PET-MAD-S 1.6+D3(BJ) (machine-learned potential) run on SrIn2S4 (I422, No. 97) finished: Hill-averaged shear modulus G_H = 20.75 GPa, Young's modulus (Voigt–Reuss–Hill average) = 52.49 GPa, single-crystal elastic constant C11 = 58.79 GPa, single-crystal elastic constant C12 = 21.09 GPa, single-crystal elastic constant C13 = 18.44 GPa, single-crystal elastic constant C33 = 112.5 GPa
MACE-MPA-0 (machine-learned potential) run on WMoSiGe3 (Cm, No. 8) finished: Hill-averaged shear modulus G_H = 137.1 GPa, Young's modulus (Voigt–Reuss–Hill average) = 328.0 GPa, VRH Poisson's ratio = 0.196, polycrystalline longitudinal elastic wave velocity v_l = 6.114 km/s, transverse sound velocity v_t of the polycrystalline aggregate = 3.760 km/s, Debye temperature (elastic) = 500.9 K
PET-MAD-S 1.6+D3(BJ) (machine-learned potential) run on Fr2Ag2TiTe4 (C222) finished: Hill-averaged shear modulus G_H = 12.10 GPa, Young's modulus (Voigt–Reuss–Hill average) = 30.74 GPa, ω_max(Γ) of the simulation cell = 265.3 cm-1, VRH Poisson's ratio = 0.270, polycrystalline longitudinal elastic wave velocity v_l = 2.486 km/s, transverse sound velocity v_t of the polycrystalline aggregate = 1.395 km/s
MACE-MPA-0 (machine-learned potential) run on WCuNi2 (I-4m2, No. 119) finished: Hill-averaged shear modulus G_H = 87.47 GPa, Young's modulus (Voigt–Reuss–Hill average) = 232.6 GPa, single-crystal elastic constant C11 = 285.4 GPa, single-crystal elastic constant C12 = 202.2 GPa, single-crystal elastic constant C13 = 183.9 GPa, single-crystal elastic constant C33 = 341.2 GPa
MACE-MPA-0 (machine-learned potential) run on ordered Si0.1Ge0.9 (Cm, No. 8) finished: Hill-averaged shear modulus G_H = 43.47 GPa, Young's modulus (Voigt–Reuss–Hill average) = 109.3 GPa, VRH Poisson's ratio = 0.258, empirically estimated Vickers hardness = 6.563 GPa, polycrystalline longitudinal elastic wave velocity v_l = 5.203 km/s, transverse sound velocity v_t of the polycrystalline aggregate = 2.972 km/s
PET-OMat-S (machine-learned potential) run on ordered Sc0.875In0.125N (Cmmm, No. 65) finished: Hill-averaged shear modulus G_H = 136.8 GPa, Young's modulus (Voigt–Reuss–Hill average) = 330.6 GPa, VRH Poisson's ratio = 0.208, polycrystalline longitudinal elastic wave velocity v_l = 8.796 km/s, transverse sound velocity v_t of the polycrystalline aggregate = 5.339 km/s, Debye temperature (elastic) = 773.5 K
PET-OMat-S (machine-learned potential) run on RuCuAl2 (Fm-3m, No. 225) finished: Hill-averaged shear modulus G_H = 47.98 GPa, Young's modulus (Voigt–Reuss–Hill average) = 130.8 GPa, single-crystal elastic constant C11 = 177.8 GPa, single-crystal elastic constant C12 = 149.1 GPa, single-crystal elastic constant C44 = 101.0 GPa, VRH Poisson's ratio = 0.363
PET-MAD-S 1.6 (machine-learned potential) run on Cd5PbSSe5 (R3, No. 146) finished: Hill-averaged shear modulus G_H = 9.62 GPa, Young's modulus (Voigt–Reuss–Hill average) = 26.77 GPa, single-crystal elastic constant C11 = 59.08 GPa, single-crystal elastic constant C12 = 41.91 GPa, single-crystal elastic constant C13 = 32.73 GPa, single-crystal elastic constant C33 = 45.87 GPa
PET-OMat-S (machine-learned potential) run on TiCu (Pmma, No. 51) (remark: doubtful: it relaxed to a cell whose proportions differ from the given one's by over 8%) finished: Hill-averaged shear modulus G_H = 44.82 GPa, Young's modulus (Voigt–Reuss–Hill average) = 119.8 GPa, VRH Poisson's ratio = 0.336, polycrystalline longitudinal elastic wave velocity v_l = 5.292 km/s, transverse sound velocity v_t of the polycrystalline aggregate = 2.628 km/s, Debye temperature (elastic) = 362.2 K [observed: Cu0.5Ti0.5 (alloy, amorphous): Debye temperature = 326 K (calorimetric, melt-spun ribbon, from low-temperature T^3 term, pulse calorimetry); TiCu (amorphous): Poisson's ratio = 0.36 (293 K); TiCu (amorphous): Young's modulus = 100 GPa]
SevenNet-l3i5 (machine-learned potential) run on Ba3Hf3Sb2P4 (P-1, No. 2) finished: Hill-averaged shear modulus G_H = 30.88 GPa, Young's modulus (Voigt–Reuss–Hill average) = 79.72 GPa, ω_max(Γ) of the simulation cell = 303.4 cm-1, excess enthalpy over a mechanical mixture of R-3m BaHfP2 and R-3m BaHfSb2 = -11.73 meV atom⁻¹, VRH Poisson's ratio = 0.291, polycrystalline longitudinal elastic wave velocity v_l = 3.959 km/s
PET-MAD-S 1.6 (machine-learned potential) run on ordered Ti0.5Zr0.5Si (C2/m, No. 12) finished: Hill-averaged shear modulus G_H = 38.66 GPa, Young's modulus (Voigt–Reuss–Hill average) = 104.2 GPa, VRH Poisson's ratio = 0.348, polycrystalline longitudinal elastic wave velocity v_l = 5.779 km/s, transverse sound velocity v_t of the polycrystalline aggregate = 2.793 km/s, Debye temperature (elastic) = 368.2 K
EAM (force field) run on NiPt3Cu8 (P-3m1) finished: Hill-averaged shear modulus G_H = 48.69 GPa, Young's modulus (Voigt–Reuss–Hill average) = 131.6 GPa, single-crystal elastic constant C11 = 244.1 GPa, single-crystal elastic constant C12 = 125.2 GPa, single-crystal elastic constant C13 = 91.15 GPa, single-crystal elastic constant C33 = 233.5 GPa